Within r2SCAN, interstitial O in amorphous Ga-Zn oxide (Ga:Zn = 1:2) (charge -1, with O bonded to Zn at 1.83 Å, Zn at 1.94 Å, Zn at 1.97 Å) (remark: a learned potential made the glass) is found to have a QTAIM charge of that O atom of -1.22 e.